Computed values

## Si₀.₅Ge₁.₅ON₂ (Cmc2₁, orthorhombic), random mixed crystal
r²SCAN results
mean nearest neighbour distances (Si–O): 1.63 Å
mean nearest neighbour distances (Si–N): 1.74 Å
mean nearest neighbour distances (Ge–O): 1.76 Å
mean nearest neighbour distances (Ge–N): 1.82 Å